{"formula": "hydroxylated α-quartz SiO2(0001) (9.7 geminal silanols/nm²)", "case": "etch step (*O)2SiF(OH) + HF(g) + NH3(g) → (*O)2SiF2 + H2O(g) + NH3(g) (HF replacing OH, with NH3 as the proton's relay), simulation box with 1.44 nm² in-plane area", "xc": "r2SCAN+rVV10", "remark": "this method missed its lab check on barriers; a higher saddle may lie on the way; a proton is already shared or passed in the adsorbed state; the saddle covers only a later part of the step; the saddle may be that of another motion", "energy barrier from the adsorbed reactants to the transition state [eV]": 0.75}